Q: What does r²SCAN give for Mg2HfZrRh2Ga2 [Fmm2]?
A: The density of electronic states g(E) within roughly 0.4 eV on either side of the Fermi level is 0.445 states/eV per atom.

Task: estimate the r²SCAN result for tetragonal Nb3As2 [P4/m, no. 83].
Answer: density of electronic states g(E) within roughly 0.4 eV on either side of the Fermi level 0.540 states/eV per atom

Task: estimate the r²SCAN result for orthorhombic Ti3Co2Si3 [Cmcm, no. 63] (+2.4% uniaxial strain along [010]).
Answer: density of electronic states g(E) within roughly 0.4 eV on either side of the Fermi level 0.734 states/eV per atom, strain energy per atom 4.695 meV/atom and uniaxial stress σ (positive in tension) 4.907 GPa

Task: estimate the optB86b-vdW result for tetragonal Ta4Ru2NiAl9 [P4mm, no. 99].
Answer: density of electronic states g(E) within roughly 0.4 eV on either side of the Fermi level 0.680 states/eV per atom